DFT results

Calculations on an O vacancy with added S (charge 0; 0.3 Å into the amorphous Al2O3 from the interface; nearest its centre are S at 0.0 Å, Al at 2.2 Å and Al at 2.4 Å) in a stack of non-crystalline Al$_2$O$_3$ layer over a non-crystalline InGaZnO$_4$ underlayer with PBEsol on HSE06 geometries (remark: atoms' shifts narrowly missed their lab check; one small model of the interface; includes a wider rearrangement of the stack) yield an initial-state O 1s binding-energy shift caused by the defect (one atom 2.9 Å from the defect's centre, the highest in value of 3 sorts there) of 0.10 eV, an initial-state O 1s binding-energy shift caused by the defect (one atom 3.0 Å from the defect's centre, the lower in value of 2 sorts there) of -0.10 eV, an initial-state O 1s binding-energy shift caused by the defect (one atom 3.0 Å from the defect's centre, the higher in value of 2 sorts there) of 0.07 eV, an initial-state O 1s binding-energy shift caused by the defect (one atom 3.1 Å from the defect's centre, the lower in value of 2 sorts there) of -0.09 eV, an initial-state O 1s binding-energy shift caused by the defect (one atom 3.1 Å from the defect's centre, the higher in value of 2 sorts there) of -0.02 eV and an initial-state O 1s binding-energy shift caused by the defect (one atom 3.2 Å from the defect's centre) of -0.34 eV.